Computed values

[r²SCAN] Al4GaN2As3 in R3m, (0001)-plane biaxial strain: +0.75%: lattice constant a = 3.675 Å, lattice constant c = 45.34 Å, density = 4.043 g/cm³, mean distance to the nearest neighbour = 2.157 Å, shortest distance from N to its first shell of neighbours = 1.870 Å, longest distance from N to its first shell of neighbours = 2.177 Å
[rVV10] AlBN2 in P-4m2, -1.5% uniaxial strain along [100]: energy relative to the unstrained cell = 3.185 meV/atom, uniaxial stress, positive in tension = -7.962 GPa
[GGA-PBEsol] Mg4Rh4PbSi3 in I4mm: lowest optical phonon at the zone centre (negative if imaginary) = 64.18 cm⁻¹
[GGA-PBEsol] Al2Ca6C in C2/m: lowest optical phonon at the zone centre (negative if imaginary) = -26.77 cm⁻¹